{"compound": "Cd2SnO4", "space_group": "Pbam", "method": "r²SCAN", "elastic Debye temperature [K]": 377.7}
{"compound": "Co3Mn2Ru2Ni", "space_group": "P-4m2, #115", "method": "PET-OMat-S (machine-learned potential)", "lowest optical phonon at the zone centre (negative if imaginary) [cm⁻¹]": 139.0}